Simulation summary

At the GGA-PBEsol level, InAl₃N₄ (Amm2, no. 38) shows an atomic volume of 11.6 Å^3/atom.